| crystal | symmetry | theory | result |
|---|---|---|---|
| TlBaScCl6 | P-31c | r2SCAN+rVV10 | n(Tl 6s) per atom summed over filled states 2.0; occupied Tl 6s band centre relative to the VBM -2.87 eV; n(Tl 6p) per atom summed over filled states 0.7; n(Ba 5p) per atom summed over filled states 6.0; occupied Ba 5p band centre relative to the VBM -11.32 eV; n(Sc 3d) per atom summed over filled states 1.5 |
| Ni<sub>3</sub>FeCr | #12 | r2SCAN | n(Cr 3d) per atom summed over filled states 5.1; Cr 3d-band center vs. E<sub>F</sub> (occupied states) -2.00 eV; n(Fe 3d) per atom summed over filled states 6.6; Fe 3d-band center vs. E<sub>F</sub> (occupied states) -3.27 eV; n(Ni 3d) per atom summed over filled states 8.8; Ni 3d-band center vs. E<sub>F</sub> (occupied states) -2.20 eV |
| Pt<sub>12</sub>Pd<sub>3</sub>Ru | #123 | r2SCAN | n(Ru 4d) per atom summed over filled states 7.1; Ru 4d-band center vs. E<sub>F</sub> (occupied states) -3.04 eV; n(Pd 4d) per atom summed over filled states 9.2; Pd 4d-band center vs. E<sub>F</sub> (occupied states) -2.83 eV; n(Pt 5d) per atom summed over filled states 8.9; Pt 5d-band center vs. E<sub>F</sub> (occupied states) -3.41 eV |
| Cs4MnAs2S8 | P-1 | r2SCAN+rVV10 | n(Cs 5p) per atom summed over filled states 6.0; occupied Cs 5p band centre relative to the VBM -8.10 eV; n(Mn 3d) per atom summed over filled states 5.3; occupied Mn 3d band centre relative to the VBM -2.41 eV; n(As 4s) per atom summed over filled states 1.4; occupied As 4s band centre relative to the VBM -13.36 eV |
| Pd<sub>6</sub>Ca<sub>2</sub>Te | #12 | r2SCAN | n(Pd 4d) per atom summed over filled states 9.4; Pd 4d-band center vs. E<sub>F</sub> (occupied states) -2.72 eV; n(Te 5s) per atom summed over filled states 1.7; Te 5s-band center vs. E<sub>F</sub> (occupied states) -12.89 eV; n(Te 5p) per atom summed over filled states 4.2; Te 5p-band center vs. E<sub>F</sub> (occupied states) -5.07 eV |
| SnHgCu<sub>2</sub>Se<sub>4</sub> | #31 | r2SCAN+rVV10 | n(Sn 5p) per atom summed over filled states 2.0; n(Se 4p) per atom summed over filled states 4.7; Se 4p-band center vs. E<sub>F</sub> (occupied states) -3.73 eV |
| cubic Laves phase ytterbium dialuminide | - | r2SCAN | n(Yb 5d) per atom summed over filled states 2.0; Yb 5d-band center vs. E<sub>F</sub> (occupied states) -2.69 eV; n(Yb 4f) per atom summed over filled states 13.7; Yb 4f-band center vs. E<sub>F</sub> (occupied states) -0.36 eV; n(Al 3p) per atom summed over filled states 2.1; Al 3p-band center vs. E<sub>F</sub> (occupied states) -3.09 eV |
| Al<sub>2</sub>GaPt<sub>9</sub> | #123 | r2SCAN | n(Pt 5d) per atom summed over filled states 8.9; Pt 5d-band center vs. E<sub>F</sub> (occupied states) -3.56 eV; n(Ga 4s) per atom summed over filled states 1.3; Ga 4s-band center vs. E<sub>F</sub> (occupied states) -6.56 eV; n(Ga 4p) per atom summed over filled states 2.1; Ga 4p-band center vs. E<sub>F</sub> (occupied states) -4.91 eV |
| Ge2VO6 | C2/c | r2SCAN+U | n(O 2p) per atom summed over filled states 5.0; occupied O 2p band centre relative to the VBM -3.84 eV |
| FeCs<sub>4</sub>SbCl<sub>12</sub> | #123 | r2SCAN+U+rVV10 | n(Cs 5p) per atom summed over filled states 6.0; occupied Cs 5p band centre relative to the VBM -6.32 eV; n(Fe 3d) per atom summed over filled states 5.8; occupied Fe 3d band centre relative to the VBM -5.57 eV; n(Sb 5s) per atom summed over filled states 1.3; occupied Sb 5s band centre relative to the VBM -11.35 eV |
| InAuAgCa | #216 | r2SCAN | n(In 5p) per atom summed over filled states 2.8; In 5p-band center vs. E<sub>F</sub> (occupied states) -2.58 eV |
| VMoPt6 | C2/m | r2SCAN | n(V 3d) per atom summed over filled states 3.7; V 3d-band center vs. E<sub>F</sub> (occupied states) -1.98 eV; n(Mo 4d) per atom summed over filled states 5.1; Mo 4d-band center vs. E<sub>F</sub> (occupied states) -3.34 eV; n(Pt 5d) per atom summed over filled states 8.9; Pt 5d-band center vs. E<sub>F</sub> (occupied states) -3.78 eV |
| cerium nickel borocarbide | #139 | r2SCAN | n(B 2p) per atom summed over filled states 2.5; B 2p-band center vs. E<sub>F</sub> (occupied states) -4.57 eV; n(C 2p) per atom summed over filled states 3.2; C 2p-band center vs. E<sub>F</sub> (occupied states) -4.72 eV |
| In<sub>2</sub>Ir<sub>2</sub>RhMgY<sub>3</sub> | #38 | r2SCAN | n(Y 4d) per atom summed over filled states 2.0; Y 4d-band center vs. E<sub>F</sub> (occupied states) -2.51 eV; n(Rh 4d) per atom summed over filled states 8.6; Rh 4d-band center vs. E<sub>F</sub> (occupied states) -2.31 eV; n(Ir 5d) per atom summed over filled states 8.2; Ir 5d-band center vs. E<sub>F</sub> (occupied states) -2.35 eV |
| Am | P63/mmc | r2SCAN | n(Am 6d) per atom summed over filled states 1.7; Am 6d-band center vs. E<sub>F</sub> (occupied states) -1.28 eV; n(Am 5f) per atom summed over filled states 6.7; Am 5f-band center vs. E<sub>F</sub> (occupied states) -0.78 eV |
| Li3TbAs2 | P-3m1 | r2SCAN | n(Tb 5d) per atom summed over filled states 2.0; n(As 4s) per atom summed over filled states 1.6; occupied As 4s band centre relative to the VBM -10.51 eV; n(As 4p) per atom summed over filled states 4.5; occupied As 4p band centre relative to the VBM -2.44 eV |